Calculated properties

Compound; System; Theory; Remark; Energy relative to the monoclinic film [meV per formula unit]
antipolar Pbca phase of Hf0.5Zr0.5O2 with 6.25% Si substitution on the cation sublattice; clamped to the polar phase's (001) plane at -1% biaxial strain, in its own lowest orientation, one quasi-random Hf15Zr15Si2O64 cell; PBEsol; "not checked against measurements; the monoclinic phase is strongly distorted"; 41.6
Si-doped tetragonal HfO2 (P42/nmc) with 6.25% of the cation sites substituted; clamped to the polar phase's (111) plane at -3% biaxial strain, in its own lowest orientation, one quasi-random Hf30Si2O64 cell; r²SCAN+rVV10; "this method missed its lab check; the monoclinic phase is strongly distorted; the tetragonal cell is distorted, and is tetragonal only on average"; -41.1